First-principles data

Cu₃S₄Sb (Pmn2₁), indium-on-antimony substitution (InSb), 1/4 substitution by HSE -> electronic DOS in a window of about ±0.4 eV centered on the Fermi energy 0.292 states/eV per atom
AsS₂Sb₂ (C2/m), manganese-on-antimony substitution (MnSb) (3-fold site), 1/12 substitution by HSE06+D3 -> lattice parameter along the a axis 10.84 Å, b 3.918 Å, lattice parameter c 12.19 Å, mean distance between the dopant and its 3 nearest neighbours 2.547 Å, per-atom volume change ΔV/V_0 -1.688 %
Bi₄LaSbY₄ (Immm) by r²SCAN -> average volume per atom 32.3 A^3/atom
BiGaO₆Te (P312), (11-20) face, 7.8 Å slab by HSE -> IP 7.84 eV
PtAu4Ag (Cmc21), neutral Ag-on-Au antisite (next to 3 Ag, 7 Au and 2 Pt), 36-atom cell by r2SCAN+SOC -> electronic DOS in a window of about ±0.4 eV centered on the Fermi energy 0.355 states/eV per atom
As₄B₇GaIn₄P₈ (Fmm2) by PET-OMat-S (machine-learned potential) -> longitudinal wave velocity of the polycrystalline aggregate 6.079 km/s, polycrystalline shear wave velocity 3.438 km/s, Debye temperature from elastic constants 439.9 K
F₆RhSr (R-3m), (11-20) face, 7.2 Å slab by GGA-PBEsol -> magnetic moment per atom 0.12 μB per atom
Ti3Ru8Al5 (I4mm), neutral Al vacancy (site 5 of 5), 32-atom cell, from the pure elements by r2SCAN+rVV10 (remark: doubtful: it includes the strain energy of another functional's geometry) -> defect formation enthalpy ΔH_f 4.76 eV
CaPtZn₃ (Cmcm), (110) face, 20.5 Å slab by rev-vdW-DF2 -> theoretical energy band gap 0.00 eV
TiPtPdAu (I-4m2) by HSE (remark: doubtful: it includes the strain energy of another functional's geometry) -> E_f -0.74 eV/atom
BaSi7P10 (P1), Ge substituting for P (site 3 of 10), 1 in 20 by r²SCAN -> M_tot per cell 0.997 μ_B, largest atomic spin magnetic moment 0.282 μ_B
Pd₂Si₂Y (I4/mmm), (100) face, 10.2 Å slab by SevenNet-0 (machine-learned potential) -> surface energy 1.16 J/m²
Ga₂OTi₃ (P4₁32), aluminum-on-gallium substitution (AlGa), 1/8 substitution by r²SCAN -> electronic DOS in a window of about ±0.4 eV centered on the Fermi energy 0.426 states/eV per atom
CsKNa2Te2 (P-3m1), (11-20) surface, 10.7 Å film by HSE -> IP 4.37 eV
N₃TaZn₂ (Cmc2₁), (100) face, 4.9 Å slab by HSE -> surface energy 1.05 J/m²
Hf₃S₄Se₄V (Pm), 2D sheet, 1 layer thick by rVV10 -> cleavage energy E_cl 0.41 J/m²